First-principles data

| compound | space group | system | theory | remark | result |
|---|---|---|---|---|---|
| monoclinic YSc₃Al₃N₇ | Cm | - | hybrid DFT (HSE06) | - | calculated width of the largest electronic gap close to E_F 1.657 eV; calculated highest occupied to lowest unoccupied eigenvalue gap 1.657 eV |
| RuIr7 | Fm-3m | neutral Ru-on-Ir antisite (next to 12 Ir), 32-atom cell, Ir-rich | DFT (PBEsol) | - | formation enthalpy -0.07 eV |
| tetragonal TiNbO₄ | I4₁md | - | hybrid DFT (HSE06) | - | calculated band gap E_g 0.00 eV |
| monoclinic V6C5 | C2/m | neutral V vacancy (site 2 of 2), 33-atom cell, V-rich | DFT (r2SCAN) | - | formation enthalpy 4.36 eV |
| trigonal HfTa₃C₂As₂ | P3m1 | neutral Va_C center (next to 3 Hf and 3 Ta), periodic cell with 32 atoms | DFT (r2SCAN) | - | average outward displacement of the defect's nearest neighbors 0.038 Å; maximum host-atom displacement Δr_max 0.061 Å |
| (0 1 0)-oriented monoclinic SrYAgSe₃ surface | P2₁/m | t_film = 8.2 Å | TASK | - | conduction band minimum below the vacuum level 2.38 eV |
| Ti6InSb2 | P-62m | - | SCAN | - | density of states N(E) averaged over approximately E_F ± 0.4 eV 0.741 states/eV per atom |
| orthorhombic ZrFe₁₂ | Immm | neutral Nᵢ center, periodic cell with 26 atoms | DFT (PBEsol) | doubtful: it relaxed to a cell whose proportions differ from the given one's by over 8% | density of states N(E) averaged over approximately E_F ± 0.4 eV 1.261 states/eV per atom; spin polarization around the Fermi energy 8.24 %; net spin magnetisation per cell 43.65 μB; max. atomic spin moment m_s 2.247 μB |
| monoclinic K₂CaSnO₄ | P2/m | Cl_O center (next to 1 Ca and 2 Sn), 1 in every 16 substituted | DFT (r2SCAN) | doubtful: the result may have an error that comes from the set-up or the analysis | doped-site bond distance d_avg, averaged over the 3 nearest neighbours 2.725 Å |
| cubic ordered Fe₂CoSi₀.₇₅Ge₀.₂₅ | P4̄3m | - | hybrid DFT (HSE06) | - | magnetic moment per atom 1.67 Bohr magnetons per atom |
| trigonal InSnVBr₆ | P312 | Tl_In center, 1 in every 6 substituted | DFT (r2SCAN) | - | net spin magnetisation per cell 12 μB; max. atomic spin moment m_s 2.301 μB |
| MgLa2Y | P4mm | (110) surface, 10.4 Å film | HISS | - | density of states N(E) averaged over approximately E_F ± 0.2 eV 1.040 states/eV per atom |
| hexagonal HfZrCTe | P6₃mc | P_Te center, 1 in every 8 substituted | DFT (r2SCAN) | - | ΔE_sub -0.63 eV |
| (1 0 1)-oriented tetragonal Au₅Ag₄Ge surface | P4/mmm | t_film = 11.4 Å | r2SCAN+rVV10 | doubtful: it includes the strain energy of another functional's geometry | surface formation energy 1.27 J/m2 |
| InB2P2As | P3m1 | (11-20) surface, 7.0 Å film | DFT (r2SCAN) | - | conduction band minimum below the vacuum level 4.46 eV |
| tetragonal TaWMo₅ | I4mm | Ti_Mo center (site 1 of 5), 1 in every 25 substituted | r2SCAN+D3(BJ) | - | density of states N(E) averaged over approximately E_F ± 0.4 eV 0.476 states/eV per atom |